Sc8C4Sb2AsP [Imm2] by PET-OMat-S (machine-learned potential) => volume per atom 17.1 Å^3/atom
cubic AsNaSr [F4̄3m, cubic], (110) face, 7.6 Å film by revTPSS => calculated smallest direct gap 0.940 eV
hexagonal Co₉Ir₂Ru [P6̄m2, hexagonal] by HSE (remark: doubtful: the cells may be in different spin or electronic states, so their differences needn't come from the stated change) => D(E) averaged from about 0.4 eV below to about 0.4 eV above E_F 0.409 states/eV per atom, spin polarization P close to the Fermi level -12.70 %
tetragonal Ga₅RuSc [P4/mmm, tetragonal] by HSE => D(E) averaged from about 0.4 eV below to about 0.4 eV above E_F 0.306 states/eV per atom
monoclinic CSi₁₀Sn [Pm, monoclinic], neutral Si vacancy (site 1 of 10), 48-atom cell, from the pure elements by HSE (remark: doubtful: it includes the strain energy of another functional's geometry) => E_f 3.35 eV
cubic CuRh₂Si [Fm3̄m, cubic], substitutional Pd on the Rh site, 1 in 16 by MACE-MPA-0 (machine-learned potential) => substitutional energy 0.28 eV
MoV₄, (0001) slab, about 9 Å thick ({111} on the underlying cubic axes), with Nb for the outermost V by HSEsol => D(E) averaged from about 0.2 eV below to about 0.2 eV above E_F 1.093 states/eV per atom
cubic Ba₂CoO₆Pt [Fm3̄m, cubic], substitutional Fe on the Co site, 1 in 4 by HSE (remark: not the ground state) => D(E) averaged from about 0.4 eV below to about 0.4 eV above E_F 0.144 states/eV per atom, spin polarization P close to the Fermi level -89.39 %, total spin moment m_s of the cell 21 μ_B, maximum local spin moment 4.105 μ_B
hexagonal AlBBaF₂O₃ [P6₃/m, hexagonal], neutral B vacancy, 48-atom cell by r²SCAN => mean outward NN displacement Δr around the defect 0.055 Å, largest displacement of a host atom 0.214 Å
rhombohedral TaTi₃V₆W₂ [R3m, rhombohedral] by PET-OMAD-S (machine-learned potential) => VRH shear modulus G 37.43 GPa, aggregate Young's modulus Y (VRH) 104.4 GPa, ω_max(Γ) of the simulation cell 381.9 cm^-1, excess enthalpy over a mechanical mixture of R3̄m Ta₂V₃W and R3̄m Ti₂V₃W 1.487 meV/atom, Poisson's ratio (Hill) 0.394, polycrystalline longitudinal elastic wave velocity v_l 4.828 km/s
Sb4Sc3BiSe6Te6 [Pm] by r2SCAN+D3(BJ) => volumetric mass density 5.987 g/cm³, nearest-neighbor distance averaged over all atoms 2.847 Å, cell length a 7.117 Å, cell length b 4.093 Å, c lattice constant 19.85 Å, ∠(a, c) of the conventional cell 96.74 deg
tetragonal AlCu₃S₄ [I4̄2m, tetragonal], neutral Cu vacancy (site 2 of 2), 40-atom cell, from the pure elements by PET-OMat-S (machine-learned potential) => E_f 1.65 eV